Calculated properties

Ga₂O₆Ti₇ (space group C2/m, monoclinic), T/K = 300 by r²SCAN -> frequency ω at which the normalized cumulative κL reaches 50% 89 1/cm, frequency ω at which the normalized cumulative κL reaches 90% 219 1/cm